Calculated properties

PET-MAD-S 1.6 (machine-learned potential) predicts that molybdenum(III) oxide (R$\bar{3}$c, #167) (ε_[11$\bar{2}$0] = +2%, uniaxial) has a mean atomic volume of 10.5 Å^3/atom.
DFT (PBEsol) predicts that ordered TlGaSe$_{1.5}$S$_{0.5}$ (Fmm2, #42) has an electron band mass of 0.32 m0.